r²SCANh gives BiIrO4 in P2_1/c a calculated band gap of 0.34 eV.
DFT (r2SCAN) gives the (0 0 1) surface of Al6IrPr in P4/mmm a work function of 3.48 eV.